At the r²SCAN+rVV10 level, Cmcm TiSi2(010) on Fm-3m LiF(100) (remark: this method failed a lab check: work of separation) shows an ideal work of separation (W_sep) of 0.449 J/m^2.
According to r²SCAN+rVV10 with HSE06 band edges, Ia-3 gadolinium oxide (110) on top of Cc Cu₂SiSe₃ (010) (remark: 4f levels left out) has a ΔEv (film relative to the substrate) of -3.08 eV and a ΔEc (film relative to the substrate) of 0.900 eV.
At the r²SCAN+rVV10 with HSE06 band edges level, Fm-3m K2SnCl6(100) on Fm-3m SrTe(100) shows a ΔEv (film relative to the substrate) of -4.29 eV and a ΔEc (film relative to the substrate) of -2.79 eV.
At the r²SCAN+rVV10 level, Ibam Ba2ZnSb2(010) on Pbca HfO2(001), fit 2 shows an ideal work of separation (W_sep) of 0.873 J/m^2, a minimum interfacial distance of 2.59 Å and a dipole-induced potential shift at the interface of -1.33 eV.
At the r²SCAN+rVV10 with HSE06 band edges level, P-3m1 Nd2O2S(0001) on Fd-3m Si(111), fit 4 (remark: 4f levels left out) shows a ΔEv (film relative to the substrate) of -1.76 eV and a ΔEc (film relative to the substrate) of 1.02 eV.
At the r²SCAN+rVV10 with HSE06 band edges level, F-43m ZnSe(110) on I41/a SrMoO4(001), fit 2 shows a ΔEv (film relative to the substrate) of 2.84 eV and a ΔEc (film relative to the substrate) of 0.000855 eV.
At the r²SCAN+rVV10 with HSE06 band edges level, P-4m2 Si₃Ge (112) [diamond structure (110)] on top of P-3m1 Mg₃Nb₆O₁₁ (11-20) shows a ΔEv (film relative to the substrate) of 0.578 eV and a ΔEc (film relative to the substrate) of 0.221 eV.
According to r²SCAN+rVV10, Fm-3m Au(111) on Fd-3m La2Zr2O7(110) (remark: this method failed a lab check: work of separation) has an ideal work of separation (W_sep) of 0.619 J/m^2.